Computed values

Task: estimate the PBEsol result for ordered AlP₀.₅As₀.₅ in Pmc2₁, #26 (+0.5% uniaxial deformation along [100]).
Answer: softest optical mode frequency at q = 0 (negative if unstable) 70.52 cm^-1, κ_l,avg (300 K) 37.42 W/(m K) and mean phonon thermal conductivity κ_ph at room temperature, excluding phonon-isotope scattering 37.42 W/(m K)

Q: What does SevenNet-l3i5 (machine-learned potential) give for YNiHgGe2 in I-4m2 (on the lattice of YNiHgSi2) (remark: without LO-TO splitting)?
A: The highest phonon wavenumber at q = 0 (without LO–TO splitting) is 308 cm^-1.

Q: What does SevenNet-l3i5+D3(BJ) (machine-learned potential) give for BaZnO2 in Cmcm?
A: The ΔH_f is -2.08 eV/atom.

Q: What does HSE06 give for hafnium monoboride in Cmcm, #63 (fixed NbB cell)?
A: The computed band gap E_g is 0.00 eV.
In the lab, unstrained HfB (cubic, Fm-3m) shows a band gap of 0 eV (a metal, no gap).

Q: What does r²SCAN give for Hf₂IrCu intermetallic in Fm3̄m, #225?
A: The softest optical mode frequency at q = 0 (negative if unstable) is 68.23 cm^-1.

Q: What does optB88-vdW give for the copper gold bismuth selenide Cu₂AuBiSe₄ in I4̄2m, #121 (remark: doubtful: it includes the strain energy of another functional's geometry)?
A: The E_mix (ref. Cu₃BiSe₄ and Au₃BiSe₄, both I4̄2m) is 5.818 meV atom⁻¹.

Task: estimate the SCAN result for TaO in R-3m (at 16 GPa).
Answer: D(E) averaged from about 0.2 eV below to about 0.2 eV above E_F 0.374 states/eV per atom and ⟨v_F⟩ 8.691 10⁵ m/s

Q: What does HSE06 give for the silver zinc lead telluride Ag₂ZnPbTe₄ in I4̄2m, #121 (at 4 gigapascals)?
A: The average volume per atom is 30.5 Å³ per atom.

Task: estimate the TPSS result for HfAgCu in P4/nmm.
Answer: ΔH_f -0.05 eV/atom

Task: estimate the GW (G0W0 from PBEsol) result for Cs2NaLiZn2Se4 in C222.
Answer: computed band gap E_g 2.91 eV

Q: What does PET-MAD-S 1.6 (machine-learned potential) give for AlZrIn₆ intermetallic in P4/mmm, #123 (remark: without LO-TO splitting)?
A: The highest phonon wavenumber at q = 0 (without LO–TO splitting) is 165 cm^-1.

Task: estimate the r²SCAN result for the sodium tantalum bismuth oxide Na₂TaBiO₆ in R3, #146 (biaxially strained by -0.8% in the (101̄0) plane).
Answer: softest optical mode frequency at q = 0 (negative if unstable) 35.39 cm^-1, relative permittivity ε_r (electronic contribution, averaged over directions) 5.042 and static refractive index n(0) averaged over directions 2.245